2-atom Ir nucleus on a Pt(111) substrate, unreacted on the surface; r2SCAN+rVV10 (remark: this method missed its lab check; the program warned about an electronic state); energy of the heaped or upright form less the flat-lying form: 2.14 eV
Al_6/hydroxylated α-Al2O3(0001) with 15.3 μ-OH per nm², unreacted on the surface; HSE06+D3(BJ)//r2SCAN+rVV10 (remark: the same calculation in r2SCAN+rVV10 missed its lab check; rests on an intact structure that is metastable against reacting with the surface; the flat form isn't level); energy of the heaped or upright form less the flat-lying form: -1.61 eV
Ni_5 on single-layer WSe2, unreacted on the surface; PBEsol (remark: the same calculation in r2SCAN+rVV10 missed its lab check; rests on an intact structure that is metastable against reacting with the surface; the flat form isn't level); energy of the heaped or upright form less the flat-lying form: -0.69 eV
Ni_5 cluster adsorbed on a freestanding MoS2 monolayer with a top-side S vacancy concentration of 1/16, unreacted on the surface; r2SCAN+rVV10 (remark: this method missed its lab check; rests on an intact structure that is metastable against reacting with the surface); energy of the heaped or upright form less the flat-lying form: -0.09 eV
a 5-atom Mo cluster on monolayer 1T-HfS2, unreacted with the surface; rev-vdW-DF2 (remark: the same calculation in r2SCAN+rVV10 missed its lab check; rests on an intact structure that is metastable against reacting with the surface; the flat form isn't level); energy of the heaped or upright form less the flat-lying form: -0.20 eV
cluster of 3 Ni atoms on TiN(111) where the next N layer is replaced in full by O, unreacted on the surface; RPBE (remark: the same calculation in r2SCAN+rVV10 missed its lab check; an idealized termination); energy of the heaped or upright form less the flat-lying form: 0.22 eV
a 5-atom Ir cluster on bare RuO2(110), unreacted with the surface; RPBE (remark: the same calculation in r2SCAN+rVV10 missed its lab check; the slab's magnetism may be an artefact); energy of the heaped or upright form less the flat-lying form: -1.26 eV
Cu_5 on the α-cristobalite SiO2(101) surface, surface F concentration 4.9 nm⁻², unreacted on the surface; rev-vdW-DF2 (remark: the same calculation in r2SCAN+rVV10 missed its lab check; the program warned about an electronic state); energy of the heaped or upright form less the flat-lying form: 0.07 eV
Ir_5 cluster on a 1T-PtSe2 monolayer, unreacted on the surface; PBEsol (remark: the same calculation in r2SCAN+rVV10 missed its lab check; rests on an intact structure that is metastable against reacting with the surface); energy of the heaped or upright form less the flat-lying form: -1.50 eV
Au_5/TaC(100) (clean surface), unreacted on the surface; r2SCAN+rVV10 (remark: this method missed its lab check; a larger cell may hold a lower, longer shape); energy of the heaped or upright form less the flat-lying form: 0.06 eV
Cu_4/NiAl(110) (clean surface), unreacted on the surface; RPBE (remark: the same calculation in r2SCAN+rVV10 missed its lab check); energy of the heaped or upright form less the flat-lying form: 0.31 eV
4-atom Ti cluster on a single sheet of h-BN, unreacted on the surface; HSE06+D3(BJ)//r2SCAN+rVV10 (remark: the same calculation in r2SCAN+rVV10 missed its lab check); energy of the heaped or upright form less the flat-lying form: 0.29 eV
W_4 cluster on clean Si-Co-Si-trilayer-terminated CoSi2(111), unreacted on the surface; r2SCAN+rVV10 (remark: this method missed its lab check; rests on an intact structure that is metastable against reacting with the surface; the flat form isn't level); energy of the heaped or upright form less the flat-lying form: 0.28 eV
Mn_5 on single-layer WS2, unreacted on the surface; r2SCAN+rVV10 (remark: this method missed its lab check; the flat form isn't level); energy of the heaped or upright form less the flat-lying form: -0.37 eV
a 6-atom Pt cluster on W(110), unreacted with the surface; PBEsol (remark: the same calculation in r2SCAN+rVV10 missed its lab check); energy of the heaped or upright form less the flat-lying form: 2.37 eV
Rh_4/TiO2(110) (rutile, clean surface), unreacted on the surface; rev-vdW-DF2 (remark: the same calculation in r2SCAN+rVV10 missed its lab check; depends on the slab's thickness); energy of the heaped or upright form less the flat-lying form: -0.07 eV